With PBEsol, we obtain for Cd7S3SeTe3 (space group R3m) a formation energy of -0.48 eV per atom.

With PBEsol, we obtain for YRuPdSi2 (space group I-4m2) a formation energy of -0.97 eV per atom.

Calculations on Cu2Mg2Ca3As4 (space group P-3m1, trigonal) with PBEsol yield a formation energy of -0.87 eV per atom.

With PBEsol+D3(BJ), we obtain for Ga2BaH2 (space group P-3m1, trigonal) a formation energy of -0.55 eV per atom.

Calculations on CsHSe (space group Pm) with PET-OMat-S (machine-learned potential) (remark: doubtful: it includes the strain energy of another functional's geometry) yield a formation energy of -0.70 eV per atom. Measurements on CsHSe (Pm-3m) find a formation enthalpy of -36.7 kcal/mol (298 K).

With LDA, we obtain for Zr6InGa2N3 (space group C2/m) (remark: doubtful: it includes the strain energy of another functional's geometry) a formation energy of -1.44 eV per atom.

With mBEEF, we obtain for Sc2CS (space group P63/mmc) a formation energy of -1.49 eV per atom.

Calculations on Mg2Si2PAs3 (space group C2, monoclinic) with HSE06 yield a formation energy of -0.43 eV per atom.

Calculations on NbTaZr2O8F2 (space group P2, monoclinic) with HSE06 yield a formation energy of -3.25 eV per atom.

Calculations on Li7Co (space group I4/mmm, tetragonal) with MACE-MPA-0 (machine-learned potential) yield a formation energy of 0.16 eV per atom.

With PET-OMat-S (machine-learned potential), we obtain for gallium antimonide (space group Fm-3m, cubic) a formation energy of 0.07 eV per atom. Experiment gives GaSb (F-43m) a formation enthalpy of -41.8 kJ/mol (298 K).

With r2SCAN+rVV10+SOC, we obtain for Mo3WN8 (space group P-6m2) a formation energy of -0.46 eV per atom.

Calculations on GaNi2Pt (space group P4/mmm, tetragonal) with mBEEF yield a formation energy of -0.47 eV per atom.

Calculations on Sn2PAs (space group R3m, rhombohedral) with LDA yield a formation energy of 0.07 eV per atom.

Calculations on CsKNa2Se2 (space group P4mm) with r2SCAN yield a formation energy of -1.30 eV per atom.

With rev-vdW-DF2, we obtain for GaCa2Si3 (space group Pmm2, orthorhombic) (remark: doubtful: it includes the strain energy of another functional's geometry) a formation energy of -0.41 eV per atom.

Calculations on Nb3Pd2 (space group I4/mmm) with r2SCAN yield a formation energy of -0.27 eV per atom.

Calculations on HgCdMgS3 (space group Cm, monoclinic) with LDA yield a formation energy of -0.81 eV per atom.

Calculations on VPt3Se2Te6 (space group P3m1, trigonal) with r2SCAN+rVV10 yield a formation energy of -0.15 eV per atom.

Calculations on PdFrO2 (space group Cmcm, orthorhombic) with r2SCAN+D3(BJ) yield a formation energy of -0.89 eV per atom.

Calculations on HfSiC2 (space group R3m) with RPA@r2SCAN yield a formation energy of -0.08 eV per atom.

With SCAN+rVV10, we obtain for BiSbS2F2 (space group Pmn2_1, orthorhombic) a formation energy of -1.28 eV per atom.

With HSE06, we obtain for MgPbHg2S4 (space group I-42m) a formation energy of -0.58 eV per atom.

With r2SCAN+D3(BJ), we obtain for ZnHgCd2Se4 (space group P3m1, trigonal) (remark: doubtful: it includes the strain energy of another functional's geometry) a formation energy of -0.60 eV per atom.